Computed values

Formula & Space group & Method & Remark & Result & measured \\
\hline
CuBSeS & I212121 & DFT-r2SCAN & signs depend on the cell's orientation & piezoelectric modulus e$_{14}$ 0.03 C/m²; piezoelectric modulus e$_{25}$ 0.01 C/m²; piezoelectric modulus e$_{36}$ 0.19 C/m² & - \\
rhombohedral LaCaPTe & R3m, No. 160 & r²SCAN+rVV10 and r²SCAN & signs depend on the cell's orientation & piezoelectric modulus e$_{15}$ -0.17 C/m²; piezoelectric modulus e$_{22}$ 0.11 C/m²; piezoelectric modulus e$_{31}$ -0.09 C/m²; piezoelectric modulus e$_{33}$ 0.12 C/m² & - \\
LuTa7O19 & P-6c2 & DFT-r2SCAN & signs depend on the cell's orientation & piezoelectric modulus e$_{22}$ 0.06 C/m² & - \\
orthorhombic gallium tantalate (GaTaO$_{4}$) & Pnc2, No. 30 & DFT-r2SCAN & signs depend on the cell's orientation & piezoelectric modulus e$_{15}$ -1.13 C/m²; piezoelectric modulus e$_{24}$ 1.46 C/m²; piezoelectric modulus e$_{31}$ -0.38 C/m²; piezoelectric modulus e$_{32}$ 0.17 C/m²; piezoelectric modulus e$_{33}$ -0.27 C/m² & - \\
rhombohedral GaZnPS & R3m, No. 160 & DFT-r2SCAN & signs depend on the cell's orientation & piezoelectric modulus e$_{15}$ 0.03 C/m²; piezoelectric modulus e$_{22}$ 0.03 C/m²; piezoelectric modulus e$_{31}$ 0.04 C/m²; piezoelectric modulus e$_{33}$ 0.02 C/m² & - \\
Sr4OBr6 & P63mc & r²SCAN+rVV10 and r²SCAN & signs depend on the cell's orientation & piezoelectric modulus e$_{15}$ 0.03 C/m²; piezoelectric modulus e$_{31}$ 0.05 C/m²; piezoelectric modulus e$_{33}$ -0.16 C/m² & - \\
monoclinic AsSeS & P2$_{1}$, No. 4 & r²SCAN+rVV10 and r²SCAN & signs depend on the cell's orientation & piezoelectric modulus e$_{14}$ -0.07 C/m²; piezoelectric modulus e$_{16}$ 0.06 C/m²; piezoelectric modulus e$_{21}$ -0.08 C/m²; piezoelectric modulus e$_{22}$ 0.08 C/m²; piezoelectric modulus e$_{23}$ 0.09 C/m²; piezoelectric modulus e$_{25}$ -0.05 C/m² & - \\
zinc blende aluminum antimonide & - & r²SCAN+rVV10 and r²SCAN & signs depend on the cell's orientation & piezoelectric modulus e$_{14}$ -0.09 C/m² & piezoelectric coefficient e14 0.068 C/m² (zincblende, 300 K) \\
GdCrO4 & I4122 & r²SCAN+U and HSE06 & signs depend on the cell's orientation & piezoelectric modulus e$_{14}$ -0.15 C/m² & - \\
rhombohedral Sb$_{2}$TeSe$_{2}$ & R3m, No. 160 & r²SCAN+rVV10 and r²SCAN & signs depend on the cell's orientation & piezoelectric modulus e$_{15}$ -0.31 C/m²; piezoelectric modulus e$_{22}$ 1.28 C/m²; piezoelectric modulus e$_{31}$ -0.14 C/m²; piezoelectric modulus e$_{33}$ -0.56 C/m² & - \\
rhombohedral BiGa$_{3}$B$_{4}$O$_{12}$ & R32, No. 155 & DFT-r2SCAN & signs depend on the cell's orientation & piezoelectric modulus e$_{11}$ 0.41 C/m²; piezoelectric modulus e$_{14}$ -0.23 C/m² & - \\
Zn2SiO4 & I-42d & DFT-r2SCAN & signs depend on the cell's orientation & piezoelectric modulus e$_{14}$ -0.06 C/m²; piezoelectric modulus e$_{36}$ 0.62 C/m² & - \\
tetragonal Mg$_{2}$TeSe & I$\bar{4}$2d, No. 122 & r²SCAN+rVV10 and r²SCAN & signs depend on the cell's orientation & piezoelectric modulus e$_{14}$ -0.20 C/m²; piezoelectric modulus e$_{36}$ -0.19 C/m² & - \\
orthorhombic TiAg$_{2}$BaS$_{4}$ & I222, No. 23 & DFT-r2SCAN & signs depend on the cell's orientation & piezoelectric modulus e$_{14}$ -0.12 C/m²; piezoelectric modulus e$_{25}$ 0.22 C/m²; piezoelectric modulus e$_{36}$ -0.13 C/m² & - \\
NH4V(NH3)O(PO4) & P21 & r²SCAN+U+rVV10 and HSE06 & signs depend on the cell's orientation & piezoelectric modulus e$_{34}$ 0.10 C/m²; piezoelectric modulus e$_{36}$ -0.02 C/m² & - \\
V2MoSiO6 & P1 & r²SCAN+U and HSE06 & signs depend on the cell's orientation & piezoelectric modulus e$_{11}$ -0.15 C/m²; piezoelectric modulus e$_{12}$ 0.18 C/m²; piezoelectric modulus e$_{13}$ 0.05 C/m²; piezoelectric modulus e$_{14}$ -0.13 C/m²; piezoelectric modulus e$_{15}$ 0.54 C/m²; piezoelectric modulus e$_{16}$ -0.41 C/m² & - \\
cubic aluminum arsenide & - & DFT-r2SCAN & signs depend on the cell's orientation & piezoelectric modulus e$_{14}$ -0.07 C/m² & - \\
orthorhombic calcium zinc arsenate hydroxide (CaZn(AsO$_{4}$)(OH)) & P2$_{1}$2$_{1}$2$_{1}$, No. 19 & DFT-r2SCAN & signs depend on the cell's orientation & piezoelectric modulus e$_{14}$ -0.13 C/m²; piezoelectric modulus e$_{25}$ -0.02 C/m²; piezoelectric modulus e$_{36}$ -0.10 C/m² & - \\
tetragonal FeCoCaF$_{6}$ & P4$_{2}$nm, No. 102 & r²SCAN+U and HSE06 & signs depend on the cell's orientation & piezoelectric modulus e$_{15}$ 0.10 C/m²; piezoelectric modulus e$_{31}$ 0.00 C/m²; piezoelectric modulus e$_{33}$ 0.02 C/m² & - \\
rhombohedral TaScMg$_{2}$O$_{6}$ & R3, No. 146 & DFT-r2SCAN & signs depend on the cell's orientation & piezoelectric modulus e$_{11}$ -0.12 C/m²; piezoelectric modulus e$_{14}$ 0.17 C/m²; piezoelectric modulus e$_{15}$ 0.83 C/m²; piezoelectric modulus e$_{22}$ 0.39 C/m²; piezoelectric modulus e$_{31}$ -0.28 C/m²; piezoelectric modulus e$_{33}$ 0.32 C/m² & - \\
triclinic AlInCu$_{2}$SeS$_{3}$ & P1, No. 1 & DFT-r2SCAN & signs depend on the cell's orientation & piezoelectric modulus e$_{11}$ -0.01 C/m²; piezoelectric modulus e$_{12}$ 0.00 C/m²; piezoelectric modulus e$_{13}$ -0.03 C/m²; piezoelectric modulus e$_{14}$ 0.17 C/m²; piezoelectric modulus e$_{15}$ -0.01 C/m²; piezoelectric modulus e$_{16}$ -0.04 C/m² & - \\
orthorhombic Y$_{3}$GeO$_{7}$ & C222$_{1}$, No. 20 & r²SCAN and HSE06 & signs depend on the cell's orientation & piezoelectric modulus e$_{14}$ 0.11 C/m²; piezoelectric modulus e$_{25}$ -0.12 C/m²; piezoelectric modulus e$_{36}$ -0.17 C/m² & - \\
hexagonal AlMnSm$_{3}$S$_{7}$ & P6$_{3}$, No. 173 & r²SCAN and HSE06 & signs depend on the cell's orientation & piezoelectric modulus e$_{14}$ -0.02 C/m²; piezoelectric modulus e$_{15}$ 0.04 C/m²; piezoelectric modulus e$_{31}$ 0.01 C/m²; piezoelectric modulus e$_{33}$ -1.38 C/m² & - \\
monoclinic CuTl$_{2}$AsO$_{4}$ & P2$_{1}$, No. 4 & DFT-r2SCAN & signs depend on the cell's orientation & piezoelectric modulus e$_{14}$ -0.02 C/m²; piezoelectric modulus e$_{16}$ -0.09 C/m²; piezoelectric modulus e$_{21}$ 0.25 C/m²; piezoelectric modulus e$_{22}$ 0.19 C/m²; piezoelectric modulus e$_{23}$ 0.23 C/m²; piezoelectric modulus e$_{25}$ -0.31 C/m² & - \\